DFT results

With LC-ωPBE-D3(BJ)/SMD//B3LYP-D4 with no outer waters, we obtain for the aqueous-phase ligand exchange equilibrium [Mo(H2O)6]³⁺ + NH2OH ⇄ [Mo(NH2OH)(H2O)5]³⁺ + H2O (ligand, in any protonation state: hydroxylamine) (remark: the same calculation in ωB97M-V/SMD missed its lab check; the method's mean absolute error on like measurements is 8.8 log units) a log10 of the binding constant at 25 °C of 6.8.
With LC-ωPBE-D3(BJ)/SMD//B3LYP-D4 with no outer waters, we obtain for the complexation reaction [MoF4(H2O)2] + F⁻ ⇌ [MoF5(H2O)]⁻ + H2O in aqueous solution (remark: the same calculation in ωB97M-V/SMD missed its lab check; the method's mean absolute error on like measurements is 8.8 log units; a structure keeps a stray imaginary mode) a log10 of the binding constant at 25 °C of 18.1.
Calculations on the aqueous-phase ligand substitution [Pb(H2O)6]²⁺ + C6H4O2²⁻ → [Pb(C6H4O2)(H2O)2] + 4 H2O (ligand, in any protonation state: catecholate) with LC-ωPBE-D3(BJ)/SMD//B3LYP-D4 with no outer waters (remark: the same calculation in ωB97M-V/SMD missed its lab check; the method's mean absolute error on like measurements is 8.8 log units) yield a log10 of the binding constant at 25 °C of 32.4.
Calculations on [Ga(H2O)6]³⁺(aq) + Br⁻(aq) ⇌ [GaBr(H2O)5]²⁺(aq) + H2O with DLPNO-CCSD(T)/CBS//B3LYP-D4 plus ωB97M-V/SMD solvation with no outer waters (remark: the same calculation in ωB97M-V/SMD missed its lab check; the method's mean absolute error on like measurements is 9.5 log units) yield a log10 of the binding constant at 25 °C of 10.0.
Calculations on the aqueous-phase ligand exchange equilibrium [Au(H2O)4]³⁺ + C3H4N2 ⇄ [Au(C3H4N2)(H2O)3]³⁺ + H2O (ligand, in any protonation state: imidazole) with PBE0-D3(BJ)/SMD//B3LYP-D4 with no outer waters (remark: the same calculation in ωB97M-V/SMD missed its lab check; the method's mean absolute error on like measurements is 8.8 log units) yield a log10 of the binding constant at 25 °C of 21.9.
With r²SCAN-D4/SMD//B3LYP-D4 with 12 explicit outer waters, we obtain for the aqueous equilibrium [Ni(H2O)6]²⁺ + CH3S⁻ ⇌ [Ni(CH3S)(H2O)5]⁺ + H2O (ligand, in any protonation state: methanethiolate) (remark: the same calculation in ωB97M-V/SMD missed its lab check; the method's mean absolute error on like measurements is 1.9 log units; a structure keeps a stray imaginary mode) a log10 of the binding constant at 25 °C of 7.3.
With r²SCAN-D4/SMD//B3LYP-D4 with 12 explicit outer waters, we obtain for the aqueous-phase ligand exchange equilibrium [Ir(H2O)6]³⁺ + NH3 ⇄ [Ir(NH3)(H2O)5]³⁺ + H2O (remark: the same calculation in ωB97M-V/SMD missed its lab check; the method's mean absolute error on like measurements is 1.9 log units) a log10 of the binding constant at 25 °C of 11.9.
With DLPNO-CCSD(T)/CBS//B3LYP-D4 plus ωB97M-V/SMD solvation with no outer waters, we obtain for the aqueous equilibrium [Ga(H2O)6]³⁺ + H2NSO3⁻ ⇌ [Ga(H2NSO3)(H2O)5]²⁺ + H2O (ligand, in any protonation state: sulfamate) (remark: the same calculation in ωB97M-V/SMD missed its lab check; the method's mean absolute error on like measurements is 9.5 log units) a log10 of the binding constant at 25 °C of 4.6.
With ωB97M-V/C-PCM//B3LYP-D4 with no outer waters, we obtain for the stepwise complex formation reaction [Mn(H2O)6]²⁺ + F⁻ ⇌ [MnF(H2O)5]⁺ + H2O in aqueous medium (remark: the same calculation in ωB97M-V/SMD missed its lab check) a log10 of the binding constant at 25 °C of 16.6.
With ωB97M-V/SMD//B3LYP-D4 with 12 explicit outer waters, we obtain for the aqueous equilibrium [Mn(H2O)6]²⁺ + HPO4²⁻ ⇌ [Mn(HPO4)(H2O)5] + H2O (ligand, in any protonation state: phosphate) (remark: this method missed its lab check; the method's mean absolute error on like measurements is 1.8 log units) a log10 of the binding constant at 25 °C of 3.9 and a standard Gibbs energy of reaction at 25 °C of -22.0 kJ/mol.
With r²SCAN-D4/SMD//B3LYP-D4 with no outer waters, we obtain for the aqueous equilibrium [MnF4(H2O)2]⁻ + F⁻ ⇌ [MnF5]²⁻ + 2 H2O (remark: the same calculation in ωB97M-V/SMD missed its lab check; the method's mean absolute error on like measurements is 8.8 log units) a log10 of the binding constant at 25 °C of 9.3.
With PBE0-D3(BJ)/SMD//B3LYP-D4 with 12 explicit outer waters, we obtain for the aqueous equilibrium [In(C2H3O2)(H2O)5]²⁺ + C2H3O2⁻ ⇌ [In(C2H3O2)2(H2O)4]⁺ + H2O (ligand, in any protonation state: acetate) (remark: the same calculation in ωB97M-V/SMD missed its lab check; the method's mean absolute error on like measurements is 2.2 log units) a log10 of the binding constant at 25 °C of 4.9.